Calculated properties

Formula  Space group  System  observed  Theory  Result
MoTi  Fd-3m, No. 227  -  -  PBE  density 7.46 g/cm³; energy above competing phases 25 meV/atom; cohesive energy 5.86 eV/atom; states at Fermi level 1.69 per eV per atom
boehmite (AlO2H)  Cmc2_1, No. 36  -  AlO2H (diaspore, Pnma): density 3.377 g/cm³ (from unit cell)  r²SCAN+rVV10  density 3.15 g/cm³; energy above competing phases 14 meV/atom; cohesive energy 5.48 eV/atom
Li8Sb2O9  P-1  no spin  -  r2SCAN  density 3.96 g/cm³; cohesive energy 4.22 eV/atom
AgBaP  P-6m2, No. 187  -  -  PBEsol  density 6.09 g/cm³
VZn2N3  Cmc2_1, No. 36  -  -  r²SCAN+rVV10  density 5.45 g/cm³; energy above competing phases -113 meV/atom; cohesive energy 4.42 eV/atom
Chevrel phase Mo6CaS8  -  -  -  r2SCAN  density 5.18 g/cm³; energy above competing phases -17 meV/atom; cohesive energy 4.98 eV/atom; states at Fermi level 0.68 per eV per atom
CeB2C  Pmma, No. 51  -  -  r2SCAN  density 6.12 g/cm³; energy above competing phases 23 meV/atom; cohesive energy 6.57 eV/atom; states at Fermi level 0.36 per eV per atom
FeNbAs  Pnma, No. 62  -  -  r2SCAN  density 8.44 g/cm³; energy above competing phases 135 meV/atom; cohesive energy 5.05 eV/atom; states at Fermi level 0.56 per eV per atom
SnPb2Ca6  P-3m1, No. 164  -  -  PBE  density 3.88 g/cm³; energy above competing phases 36 meV/atom; cohesive energy 2.83 eV/atom
NbNaN2  I4_1/amd, No. 141  -  -  r2SCAN  density 5.39 g/cm³; cohesive energy 5.06 eV/atom
GdRh5H4  Cccm  -  -  r2SCAN  density 9.99 g/cm³; cohesive energy 4.31 eV/atom; states at Fermi level 0.56 per eV per atom
NbNaS2  P6_3/mmc, No. 194  -  -  PBE  density 4.14 g/cm³; energy above competing phases 7 meV/atom; cohesive energy 4.79 eV/atom
InNaF4  P2_1/c, No. 14  -  -  r2SCAN  density 4.13 g/cm³; cohesive energy 4.04 eV/atom
Tl3SbTeSe2  P31  -  -  r²SCAN+rVV10  density 7.61 g/cm³; cohesive energy 2.89 eV/atom
Be2CoTi  R-3m, No. 166  -  -  r2SCAN  density 4.83 g/cm³; energy above competing phases 60 meV/atom; cohesive energy 4.50 eV/atom; states at Fermi level 0.44 per eV per atom
Ga3Ru  P4_2/mnm, No. 136  -  -  PBE  density 7.12 g/cm³; energy above competing phases -79 meV/atom; cohesive energy 4.03 eV/atom